Si–N bond cleavage in the silicon oxynitride cluster model Si(OSiH3)3-NHSiH3 by H2F3⁻ in aqueous solution, extra explicit waters: 3, etchant: 1 M, mechanism: associative by PBE0-D3(BJ)/SMD//B3LYP-D4 (remark: this method missed its lab check; ωB97M-V's Si-N barriers are far below those from measured etch rates) => Gibbs energy of activation at 25 °C taken as the largest increase from the reactants or any preceding minimum 60.0 kJ mol⁻¹, log10 of the per-bond transition state theory rate in s⁻¹ at 25 °C in 1 M etchant 2.3
hydroxyl-covered monoclinic ZrO2(-111) with a bridging OH density of 4.5 × 10¹⁴ cm⁻², C atom (bonded to 3 H and C; one of 3 alike) of intact adsorbed tBuCOOH, 0.75 nm⁻² coverage by r2SCAN ΔSCF on r2SCAN+rVV10 geometries (remark: its lab check passed, but had no case like this; at best metastable, as a reacted form is lower) => C 1s core-level binding energy (CLBE, from the surface's pre-adsorption vacuum level, aligned to one measured peak) 290.16 eV
NH2NH adsorbed on Ru(10-15) precovered with 1.2 chd per nm², 1.69 nm² cell, chd: 1,3-cyclohexadiene by r2SCAN+rVV10//rev-vdW-DF2 (remark: the same calculation in rev-vdW-DF2 missed its lab check on clean surfaces; the clean surface was searched harder than the layer; the clean surface's cell may differ in width) => adsorption energy penalty vs. the clean surface (positive = weaker binding) 0.17 eV
amorphous Ga-Zn oxide (Ga:Zn = 1:1), O atom (neighbours Ga at 1.80 Å (which has 4 O), Zn at 1.95 Å (4 O), Zn at 1.98 Å (4 O); 3.4 Å from the defect) at an O vacancy (charge 0; the missing O was bonded to 2 Ga and 1 Zn; nearest metals Ga at 1.5 Å, Ga at 1.7 Å, Zn at 2.5 Å, Ga at 3.5 Å and Ga at 3.8 Å), 1 eV broadening, energy scale calibrated to ZnO's measured peak by r2SCAN with half a core hole (remark: not checked against measurements; a learned potential made the glass) => absolute height of the 1st of 3 peaks in the oxygen K-edge absorption spectrum 1.04 Mb, oxygen K-edge photoabsorption cross section at peak 2 of 3 0.96 Mb, O K-edge absorption cross section at the 3rd of 3 peaks 0.57 Mb
wurtzite AlN (P63mc), Si on Al's site next to Ti on Al's site, charge 0, spin 1, about C1 symmetry, nucleus: Al with 4 N at 1.83 to 1.97 Å, 3.14 Å from the atom with the most spin by DD-PBE0 on HSE06 geometries (remark: the isotropic part lacks core polarization) => isotropic component of the aluminum-27 hyperfine interaction 7.49 MHz, ²⁷Al anisotropic hyperfine constant b (A∥ = a + 2b) 0.66 MHz
face-centered cubic cobalt, Be at a substitutional site by PBEsol (remark: the same calculation in RPBE missed its lab check) => one third of the trace of the isotropic elastic dipole tensor, Tr(P)/3 (positive if the defect expands the lattice) -4.0 eV
monoclinic (P21/c) Hf0.5Zr0.5O2 with Y on 12.5% of cation sites and F on 6.25% of anion sites, fully relaxed, single Hf14Zr14Y4O60F4 SQS by r2SCAN => mean static relative permittivity at constant strain 17.9, smallest principal value of εr^S (static) 15.3, intermediate principal static κ at fixed strain 18.8, greatest principal value of the static relative permittivity tensor at zero strain change 19.7
ordered Ga0.875Al0.125As (F-43m), Zr atom occupying an Al lattice site, ordered alloy, elemental reference states for all atomic chemical potentials by r2SCAN with HSE06 band edges (remark: not checked against measurements) => formation energy with the Fermi level at midgap 0.84 eV, stable charge state q at midgap EF 1 e
β-Si3N4(0001) with 6.0 NH2 and 6.0 NH per nm², O atom (in C4H10O2Sb; bonded to C and Sb; one of 2 alike) of the adsorbed product of the step N-H* + Sb(OEt)3 → N-Sb(OEt)2* + EtOH, coverage 0.67 per nm² by r2SCAN ΔSCF on r2SCAN+rVV10 geometries (remark: not checked against measurements; the product may have lower forms; less sure, as electrons probably drifted into a level that the hole pulls down) => core-level O 1s binding-energy shift (relative to O bonded to C and Sb in gaseous Sb(OEt)3) -1.65 eV, final-state (screening) part of the O 1s shift (relative to O bonded to C and Sb in gaseous Sb(OEt)3) -1.01 eV
amorphous In-Ga oxide (In:Ga = 2:1), O atom (bonded to 1 In and 2 Ga; 2.68 Å from the defect) at interstitial H (charge -1; as H on metal; nearest metals Ga at 1.6 Å, In at 2.3 Å, In at 2.9 Å, In at 3.5 Å and In at 3.6 Å) by r2SCAN (remark: not checked against measurements; a learned potential made the glass; usually not the lowest form at this charge; includes a lasting rearrangement of the glass; without the cell's charged background, about 0.2 eV higher per unit of positive charge; with the core hole its sign may differ) => initial-state contribution to the O 1s binding energy shift from the average over O atoms in the defect-free film -0.53 eV, initial-state O 1s core-level binding energy shift relative to the same atom in the defect-free structure 0.06 eV
perovskite superlattice with SrZrO3 and BaZrO3 layered parallel to the (111) plane, alternating 3 and 1 cation layers, stress-free, space group P21, pseudocubic axes with a ≤ b ≤ c by r2SCAN+rVV10 (remark: this method missed its lab check; the cell is polar, so this may be a frozen ferroelectric's response) => soft-mode frequency along the a axis 118 1/cm, soft-mode frequency ωs in the b direction 131 1/cm, c-axis soft-mode frequency 131 1/cm, soft-mode share of the a-axis lattice permittivity 0.19, relative contribution of the soft mode to the lattice dielectric constant along b 0.16, soft-mode dielectric strength normalised to the sum over all polar phonons (E ∥ c) 0.16
otherwise clean (110)-oriented AlSb surface, reaction C(CH3)3* → H* + CH2C(CH3)2(g) (β-hydride elimination; the group's β H atom goes to a surface Sb atom that is bonded to its site) at two bonded surface atoms (Al-C(CH3)3 and bare Sb), periodic surface cell, 1.61 nm² by r2SCAN+rVV10 => d(H-Sb) of the new bond, product 1.70 angstrom